Simulation summary

When Pbcn-phase HfO₂ with B substituting 6.25% of the cations, compensated by O vacancies at 1.56% of O sites (fully relaxed, single Hf₃₀B₂O₆₃ SQS) is calculated with r2SCAN+rVV10, the mean Bader charge of B is 2.43 e, the mean Bader charge of Hf is 2.73 e and the mean Bader charge of O is -1.38 e.